Compound & Case & Theory & Remark & Core-level Ti 2p3/2 binding energy (from the Fermi level, calibrated to one measured line) [eV] \\
\hline
bare, unpassivated (100) TiN & surface Ti atom (bonded to 5 N, and to O of the adsorbate; 0.2 Å above the adsorbate-free surface's top heavy atom) beside the adsorbed product of the step MoO2Cl2 → MoO2Cl* + Cl*, 0.86 nm⁻² coverage & RPBE ΔSCF on r²SCAN+rVV10 geometries & its lab check passed, but had no case like this; its calibration, in a metal, may not carry over; the product may have lower forms & 455.31 \\
bare C54-TiSi2(001) & surface Ti atom (bonded to 7 Si, and to O of the adsorbate; 0.1 Å below the adsorbate-free surface's top heavy atom) beside reacted O3 (split into 3 × O (on Si and Ti)), coverage 0.64 per nm² & r²SCAN ΔSCF on r²SCAN+rVV10 geometries & its lab check passed, but had no case like this; the thin slab distorts; the surface is metastable, as it has a lower form; its calibration, in a metal, may not carry over; other products may be lower & 453.73 \\